First-principles data

When a lone Al atom adsorbed on Cu(110) with both in-plane lattice constants expanded by 1.5% is calculated with r2SCAN+rVV10, the adatom–surface-atom exchange energy is -0.273 eV.